monoclinic Cl1 Cr1 I2 (space group No. 12) by r2SCAN+U+rVV10 => mean Bader charge (Cr) 1.38 e, mean Bader charge (I) -0.38 e, mean Bader charge (Cl) -0.62 e
Y6PTe5 (space group C2/m) by r2SCAN+rVV10 => mean Bader charge (Y) 1.65 e, mean Bader charge (P) -2.45 e, mean Bader charge (Te) -1.49 e